Simulation summary

HSE06 hybrid DFT predicts that Sn5Se5S (No. 12) (remark: doubtful: it includes the strain energy of another functional's geometry) has a formation energy of -0.34 eV/atom.
r2SCAN meta-GGA predicts that RhNi2Al3 (P4/mmm) has a formation energy of -0.83 eV/atom.
AM05 predicts that YbAgIn2 (No. 63) (remark: doubtful: it includes the strain energy of another functional's geometry) has a formation energy of -0.43 eV/atom.
r2SCAN meta-GGA predicts that Y2Ni2Te (No. 187) has a formation energy of -0.87 eV/atom.
rev-vdW-DF2 predicts that In2AlGaO6 (No. 8) has a formation energy of -2.09 eV/atom.
TM gives ordered Ba1.5Ca0.5Mg (No. 123) (remark: doubtful: it includes the strain energy of another functional's geometry) a formation energy of -0.02 eV/atom.
r2SCAN meta-GGA predicts that In3Ga3Al4P6Sb4 (Cm) has a formation energy of -0.33 eV/atom.
r2SCAN meta-GGA gives CaLa2Pd (No. 62) a formation energy of -0.41 eV/atom.
HSE06+D3(BJ) predicts that a 2D slab of RuS (No. 129) (1-layer) (remark: doubtful: it includes the strain energy of another functional's geometry) has a formation energy of -0.29 eV/atom.
PET-OMat-S (machine-learned potential) gives SrPdInGa3 (No. 63) a formation energy of -0.47 eV/atom.
WC predicts that RbBe2F5 (C2) (remark: doubtful: it includes the strain energy of another functional's geometry) has a formation energy of -3.16 eV/atom.
vdW-DF-C09 predicts that Nb12AlSi5C6 (P-62m) (remark: doubtful: it includes the strain energy of another functional's geometry) has a formation energy of -0.64 eV/atom.
optB88-vdW gives ZrTi6Sb6 (P6/mmm) (remark: doubtful: it includes the strain energy of another functional's geometry) a formation energy of -0.49 eV/atom.
r2SCAN meta-GGA predicts that PbSnSTe (No. 25) has a formation energy of -0.42 eV/atom.
rVV10 gives Nb3S4 (No. 164) a formation energy of -1.15 eV/atom.
r²SCAN+rVV10 predicts that Ti3Cu (No. 123) has a formation energy of -0.06 eV/atom.
r²SCAN+rVV10 gives Hf2CoNi6 (No. 12) (remark: doubtful: it includes the strain energy of another functional's geometry) a formation energy of -0.39 eV/atom.
HSE06 hybrid DFT gives NiRh7Pd2 (No. 5) (remark: doubtful: the cell isn't fully relaxed) a formation energy of -0.03 eV/atom.
SOGGA predicts that LaAuCuGa2 (No. 129) (remark: doubtful: it includes the strain energy of another functional's geometry) has a formation energy of -0.57 eV/atom.
r²SCAN+D3(BJ) predicts that Ti2TeSe6 (No. 12) has a formation energy of -0.84 eV/atom.
DFT (PBEsol) predicts that Cs4BeAsP (R3m) has a formation energy of -0.38 eV/atom.
DFT-LDA gives MnFeAl2 (No. 119) (remark: doubtful: it includes the strain energy of another functional's geometry) a formation energy of -0.18 eV/atom.
HSE06 hybrid DFT predicts that YRh2Sn (No. 194) (remark: doubtful: it includes the strain energy of another functional's geometry) has a formation energy of -0.94 eV/atom.
DFT-LDA predicts that Co7Pd2Ni (P3m1) (remark: doubtful: it includes the strain energy of another functional's geometry) has a formation energy of 0.10 eV/atom.